{"compound": "clean Si0.25Ge0.75(001)-2×1", "system": "band of the Si-H stretch of SiH bonded to two Ge and Si (one mode per cell) at the reacting site after the step GeH4(g) → GeH3* + H* (at the two atoms of one dimer (bare Si and bare Si)), 2.5 nm² cell", "method": "r2SCAN+rVV10", "remark": "not checked against measurements; this method's intensities are noisy on Si and Ge, and weak ones by twofold or more; the product may have lower forms", "integrated IR absorption intensity per cell, polarised along the surface normal [km/mol]": 15}